Crystal & Symmetry & Case & Method & Remark & Result \\
\hline
FePdNi & No. 44 & -3% uniaxial strain along [010] & DFT-PBEsol & - & electronic DOS in a window of about ±0.2 eV centered on the Fermi energy 0.709 states/eV per atom; average electron speed at the Fermi level 3.692 10⁵ m/s; spin polarization around the Fermi energy -56.60 %; largest local spin magnetic moment μ_spin 2.875 Bohr magnetons; E_strain 2.700 meV per atom; applied uniaxial stress (σ > 0 for tension) -2.014 GPa \\
Nb₂BO & No. 166 & - & DFT-PBE & - & electronic DOS in a window of about ±0.2 eV centered on the Fermi energy 0.294 states/eV per atom; average electron speed at the Fermi level 7.043 10⁵ m/s \\
TiSi & Cmmm & +2% uniaxial strain along [100], other dimensions held & DFT-PBE & - & electronic DOS in a window of about ±0.2 eV centered on the Fermi energy 0.573 states/eV per atom; E_strain 3.453 meV per atom; applied uniaxial stress (σ > 0 for tension) 3.825 GPa \\
T′-La₂CuO₄ & No. 139 & +1.5% uniaxial strain along [100] & DFT-PBEsol & doubtful & electronic DOS in a window of about ±0.2 eV centered on the Fermi energy 0.140 states/eV per atom \\
TiPd₄AlI₂ & No. 44 & +2.4% biaxial strain in the (001) plane, other dimensions held & PBE+D3(BJ) & - & electronic DOS in a window of about ±0.2 eV centered on the Fermi energy 0.678 states/eV per atom; E_strain 8.174 meV per atom; half-trace of the in-plane stress tensor (compression negative) 2.653 GPa \\
Mn3WP2As2 & Pm & +1.2% biaxial strain in the (001) plane & DFT-PBEsol & - & electronic DOS in a window of about ±0.2 eV centered on the Fermi energy 0.500 states/eV per atom; spin polarization around the Fermi energy -23.85 %; largest local spin magnetic moment μ_spin 1.990 Bohr magnetons; E_strain 3.173 meV per atom; half-trace of the in-plane stress tensor (compression negative) 3.218 GPa \\
CoNi₃Si₄ & No. 6 & +4.5% biaxial strain in the (010) plane & PW91 & - & electronic DOS in a window of about ±0.2 eV centered on the Fermi energy 0.371 states/eV per atom \\
Ca₂CuNiO₆ & No. 123 & - & DFT-PBEsol & - & electronic DOS in a window of about ±0.2 eV centered on the Fermi energy 0.875 states/eV per atom; spin polarization around the Fermi energy -54.27 %; largest local spin magnetic moment μ_spin 0.272 Bohr magnetons \\
Mo₄GaCP₂ & No. 164 & - & DFT (LDA) & - & electronic DOS in a window of about ±0.2 eV centered on the Fermi energy 0.674 states/eV per atom \\
Ba2TiNbO6 & P4/mmm & at 5 GPa & DFT-r2SCAN & - & electronic DOS in a window of about ±0.2 eV centered on the Fermi energy 0.193 states/eV per atom \\
Y2AuAlTe5 & P3m1 & +0.8% biaxial strain in the (10-10) plane & rev-vdW-DF2 & - & electronic DOS in a window of about ±0.2 eV centered on the Fermi energy 0.239 states/eV per atom; E_strain 0.495 meV per atom; half-trace of the in-plane stress tensor (compression negative) 0.354 GPa \\
Ta₂AsP & No. 44 & -0.75% biaxial strain in the (001) plane & DFT (LDA) & - & electronic DOS in a window of about ±0.2 eV centered on the Fermi energy 0.141 states/eV per atom \\
Nb3V3Fe2 & R3m & on the lattice of Nb3V3Ru2 & vdW-DF-cx & - & electronic DOS in a window of about ±0.2 eV centered on the Fermi energy 0.900 states/eV per atom \\
EuPd₂Sn₂ & No. 129 & -1.5% biaxial strain in the (100) plane & DFT-PBEsol & doubtful & electronic DOS in a window of about ±0.2 eV centered on the Fermi energy 1.044 states/eV per atom; spin polarization around the Fermi energy 55.81 % \\
WTi₃Si₄ & No. 25 & -1.5% uniaxial strain along [001] & optB88-vdW & - & electronic DOS in a window of about ±0.2 eV centered on the Fermi energy 0.500 states/eV per atom \\
NbReS₄ & No. 187 & - & DFT-PBE & - & electronic DOS in a window of about ±0.2 eV centered on the Fermi energy 0.765 states/eV per atom \\